At the r2SCAN+rVV10 level, InSnSb (P63mc) shows a reflectance (450 nm) of 72 %, a reflectance (550 nm) of 72 %, a reflectance (633 nm) of 75 % and a reflectance (650 nm) of 76 %. At the r²SCAN level, Ce2NiGa10 (I4/mmm, tetragonal) shows an energy of formation of -0.51 eV per atom. According to r2SCAN+U, K2Cu(SO4)Cl2 (Pnma, orthorhombic) has a computed least direct gap of 2.18 eV. At the r²SCAN level, Li2Co12P7 (P-6) shows a net moment of 0.00 μB per atom.